formula  system  theory  remark  bond distance R(O–Si) [Å]  surface–adsorbate O–Si bond length [Å]
α-cristobalite SiO2(101) surface with 4.9 single silanol groups per nm²  surface O atom (bonded to Si, and to Si of the adsorbate; 0.3 Å below the adsorbate-free surface's top heavy atom) beside the adsorbed product of the step O-SiH3* + O3 → O-SiH2(OOOH)* (earlier: SiH3(NiPr2) binds at O-H and loses NiPr2 as HNiPr2), adsorption density 0.61 nm⁻²  r2SCAN+rVV10  the product may have lower forms  1.62  1.63